Formula & Symmetry & Case & Method & Remark & a$_{iso}$(²⁷Al) [MHz] & Axial part b of the aluminum-27 hyperfine interaction (A∥ = A$_{iso}$ + 2b) [MHz] \\
\hline
2H-aluminum nitride & - & Hf$_\text{Al}$-Ga$_\text{Al}$ pair, charge 0, spin 1/2, about C1 symmetry, nucleus: Al with 4 N at 1.87 to 1.90 Å, 5.34 Å from the atom with the most spin & HSE & the isotropic part lacks core polarization & 24.3 & 1.19 \\
alpha-Al2O3 & R-3c & Ga on Al's site next to Zn on Al's site, charge 0, spin 1/2, about C1 symmetry, nucleus: Al with 6 O at 1.85 to 1.96 Å, 1.92 Å from the atom with the most spin & DD-PBE0 on HSE06 geometries & HSE06, which gave the structure, may spread the hole too far; the isotropic part lacks core polarization & -15.7 & 0.95 \\